Computed values

Crystal & Symmetry & System & Method & Result \\
\hline
CdSnAsSb & Cm & - & sX-LDA & density of states within about 0.4 eV of the Fermi level 0.067 states/eV per atom \\
SrIr$_{6}$SiAs$_{3}$ & P-6m2 & neutral Ir-on-As antisite defect (Ir$_{\mathrm{As}}$), 33-atom host supercell & r2SCAN+SOC & density of states within about 0.4 eV of the Fermi level 0.496 states/eV per atom \\
Sr$_{6}$NbO$_{8}$ & I4/mmm & Cl substitutional on O (Cl$_{\mathrm{O}}$) (6-fold site), 1 out of 16 & optB88-vdW & density of states within about 0.4 eV of the Fermi level 0.436 states/eV per atom \\
MoPd$_{12}$Sn$_{3}$ & P4/mmm & Ga substitutional on Sn (Ga$_{\mathrm{Sn}}$) (site 1 of 2), 1 out of 6 & PBEsol & density of states within about 0.4 eV of the Fermi level 0.486 states/eV per atom; spin polarisation near the Fermi level 12.48 %; net spin moment of the cell 1.652 μB; largest spin moment on one atom 0.629 μB \\
Sc2RhGa3 & P63/mmc & - & HSE12s & density of states within about 0.4 eV of the Fermi level 0.335 states/eV per atom \\
CaTi$_{2}$O$_{4}$ & Cmcm & Sb substitutional on Ca (Sb$_{\mathrm{Ca}}$), 1 out of 6 & r2SCAN+D3(BJ)-ATM+SOC & density of states within about 0.4 eV of the Fermi level 0.430 states/eV per atom \\
Sc$_{4}$TaP$_{5}$ & Immm & - & PBEsol & density of states within about 0.4 eV of the Fermi level 0.292 states/eV per atom \\
HfAuAg & P4/nmm & neutral Ag-on-Au antisite defect (Ag$_{\mathrm{Au}}$), 24-atom host supercell & MN12-L & density of states within about 0.4 eV of the Fermi level 0.380 states/eV per atom \\
C54 TiSi2 & Fddd & - & LDA & density of states within about 0.4 eV of the Fermi level 0.356 states/eV per atom \\
BaRh4Si4 & I4/m & As substituting for Si, 1 in 12 & r2SCAN+SOC & density of states within about 0.4 eV of the Fermi level 0.309 states/eV per atom \\
Ni5Ag3 & Cmmm & - & HISS & density of states within about 0.4 eV of the Fermi level 0.265 states/eV per atom; spin polarisation near the Fermi level -14.89 %; largest spin moment on one atom 0.992 μB \\
FeCo$_{3}$Ga$_{2}$ & P4/mmm & - & MS2 & density of states within about 0.4 eV of the Fermi level 0.313 states/eV per atom; spin polarisation near the Fermi level 11.62 %; largest spin moment on one atom 2.913 μB \\